{"compound": "double perovskite Cs2NaSmCl6", "system": "at 6 GPa", "method": "r²SCAN", "N(E) within ~0.2 eV of EF [states/eV per atom]": 0.810, "spin polarization P close to the Fermi level [%]": 100, "maximum site-projected spin moment [μ_B]": 4.958}
{"compound": "Ba2SeH2", "space_group": "I4/mmm", "method": "ωB97X", "theoretical Eg^dir [eV]": 7.645}